DFT results

At the r2SCAN+rVV10 level, a surface Mo atom (bonded to H, O and 10 Mo, and to C of the adsorbate; 1.0 Å below the adsorbate-free surface's top heavy atom) beside intact adsorbed GaMe3 on Mo(110) slab with a p(2×1) array of O adatoms in threefold-coordinated hollows (½ monolayer) (at a coverage of 0.89/nm²) (remark: at best metastable, as a reacted form is lower) shows a bond length Mo-H of 2.07 Å, a bond length Mo-O of 2.12 Å, a shortest bond length Mo-Mo of 2.62 Å, a longest bond length Mo-Mo of 3.28 Å and a bond length Mo-C (to the adsorbate) of 2.43 Å.